Calculated properties

Mg2MnGaN4 (Pmn21), (010) surface, 11.4 Å film by MS1 → ionisation energy 3.59 eV
cubic Al16Rh7Ti6 (Fm-3m), cobalt at the rhodium position (site 1 of 2), 1 in 7 by r2SCAN → unit-cell edge length a 11.99 Å, ⟨dNN⟩ (dopant site, 8-fold coordination) 2.430 Å, relative change in volume per atom -1.335 %
monoclinic Hf2Se8TaTi (C2/m), phosphorus at the selenium position (next to 1 Hf and 2 Ta), 1 in 24 by rVV10 → electronic DOS in a window of about ±0.4 eV centered on the Fermi energy 0.371 states/eV per atom
monoclinic NbRu3Ta5W3 (Pm), neutral tantalum antisite on the ruthenium site (site 3 of 3), 24-atom cell by r2SCAN+D3(BJ) → electronic DOS in a window of about ±0.4 eV centered on the Fermi energy 0.434 states/eV per atom